Calculated properties

## hexagonal Zr10Ga3Sb3 (space group P-62m, No. 189)
r²SCAN+rVV10 results
formation energy: -0.74 eV per atom

## tetragonal La3HgO2 (space group P4mm, No. 99)
r2SCAN results
formation energy: -2.21 eV per atom

## orthorhombic Mn3Ni5 (space group Cmmm, No. 65)
r2SCAN results
formation energy: -0.22 eV per atom

## SrZnGe (space group P63/mmc)
r2SCAN results
formation energy: -0.63 eV per atom

## tetragonal BeCdSn2As4 (space group I-4, No. 82)
r2SCAN results
formation energy: -0.20 eV per atom

## monoclinic Mg16Hf7MoO32 (space group C2/m, No. 12)
r2SCAN results
formation energy: -3.14 eV per atom

## hexagonal YCo6P4 (space group P-6m2, No. 187)
r2SCAN results
formation energy: -0.69 eV per atom

## cubic Ta7Al (space group Im-3m, No. 229)
r2SCAN results
formation energy: -0.07 eV per atom

## monoclinic RbCrF4 (space group C2/c, No. 15)
r²SCAN+U results
formation energy: -3.11 eV per atom

## Ag2MoBr6 (space group R-3)
r²SCAN+rVV10 results
formation energy: -0.56 eV per atom

## Li3Pu2Rh4 (space group P-3m1)
r2SCAN results
formation energy: -0.45 eV per atom

## monoclinic AsS2 (space group C2/m, No. 12)
r²SCAN+rVV10 results
formation energy: -0.08 eV per atom